{"formula": "HfTiO4", "sg": "Pmmn, No. 59", "xc": "DFT-PBE", "electron band mass [m0]": 0.98}
{"formula": "tetragonal LaOF", "xc": "DFT-PBEsol", "electron band mass [m0]": 0.99}
{"formula": "Ga2TeSe", "sg": "P-6m2, No. 187", "case": "-1.6% [11-20] uniaxial strain", "xc": "PBE+D3(BJ)", "electron band mass [m0]": 0.07}
{"formula": "Cu2WS2Se2", "case": "two-dimensional crystal, in-plane strain: -1.6%, biaxial", "xc": "DFT-PBE", "remark": "doubtful: the differences between the cells may be largely numerical noise or rounding", "electron band mass [m0]": 1.15}
{"formula": "SnWO5", "sg": "Cm", "xc": "DFT-PBEsol", "electron band mass [m0]": 1.65}
{"formula": "InGaS2", "case": "two-dimensional crystal, uniaxially strained by -0.5% along a shortest lattice vector", "xc": "DFT-PBE", "electron band mass [m0]": 0.24}
{"formula": "YScAl2N4", "sg": "C2/m, No. 12", "xc": "WC", "remark": "doubtful", "electron band mass [m0]": 0.33}
{"formula": "NaLiAg2In4S8", "sg": "C2, No. 5", "case": "+1.5% isotropic strain within the (001) plane", "xc": "DFT-PBEsol", "electron band mass [m0]": 0.17}
{"formula": "PtS2", "case": "sheet", "xc": "DFT (r2SCAN)", "electron band mass [m0]": 0.39}
{"formula": "Al3AsSb2", "sg": "I-4m2, No. 119", "xc": "PBE+D3", "electron band mass [m0]": 0.12}
{"formula": "BaPbW2O8", "sg": "I-4, No. 82", "xc": "DFT (LDA)", "electron band mass [m0]": 1.15}
{"formula": "SnPbBr4", "sg": "P2/m, No. 10", "xc": "SCAN", "electron band mass [m0]": 0.41}